Computed values

Compound; Space group; System; Theory; Remark; Result
orthorhombic B2 Co2 Fe1 Ni1; Fmm2; -3% (100) biaxial strain; GGA-PBEsol; -; net magnetic moment μ 0.63 μ_B/atom
GaS; -; sheet; GGA-PBEsol; -; ionisation energy 6.27 eV
tetragonal Mg3 O4 Zn1; P4/mmm; -; revPBE; doubtful: it includes the strain energy of another functional's geometry; enthalpy of formation -2.19 eV atom⁻¹
orthorhombic Ge1 Hf1 O8 Pb1 Si1; Imm2; -; WC; -; calculated direct gap E_g,dir 0.765 eV